Simulation summary

PBE+D3(BJ) gives the (110) surface of zinc-blende InP (F-43m) (6.3 Å film) a surface energy of 0.85 J/m2. In the lab, it shows a surface energy of 0.86 J/m² (single crystal, (110) face, indentation bend fracture).

SCAN predicts that the (11-20) surface plane of GaAl2Sb3 (No. 156) (film 8.7 angstroms in thickness) has an electron affinity of 4.07 eV.

LDA gives FeS (No. 129) a density of states within about 0.2 eV of the Fermi level of 0.508 states/eV per atom and a mean Fermi velocity of 3.265 10⁵ m/s.

vdW-DF-cx gives LiCdC12 (No. 191) a density of states within about 0.4 eV of the Fermi level of 0.128 states/eV per atom.

PET-OMAD-S (machine-learned potential) gives WMo2AlN4 (No. 8) (remark: doubtful: it relaxed to a cell whose proportions differ from the given one's by over 8%) a formation energy of -0.51 eV/atom.

LAK predicts that Ir2RhAl3 (No. 164) (remark: doubtful) has a density of states within about 0.4 eV of the Fermi level of 0.263 states/eV per atom.

SevenNet-l3i5 (machine-learned potential) gives Ga3Al2PAs4 (R3m) a bulk modulus of 65 GPa.

PBE0@PBE gives a sheet of WO2 (P63/mmc) (1 layer) an electron affinity of 4.31 eV.